Q: What does r²SCAN shifted to the HSE06 gap give for Al14Ca11O32 (space group C2)?
A: The zero-frequency electronic refractive index is 1.58, the high-frequency dielectric constant is 2.49, the index of refraction n for 589 nm light is 1.60, the optical anisotropy Δn in the long-wavelength limit is 0.004, the birefringence at a wavelength of 589 nm is 0.004 and the reciprocal dispersive power is 52.

Task: estimate the r²SCAN shifted to the HSE06 gap result for Pb3I2O6Cl4 (space group C2/c).
Answer: zero-frequency electronic refractive index 2.12, high-frequency dielectric constant 4.50, index of refraction n for 589 nm light 2.19, optical anisotropy Δn in the long-wavelength limit 0.072, birefringence at a wavelength of 589 nm 0.078 and reciprocal dispersive power 22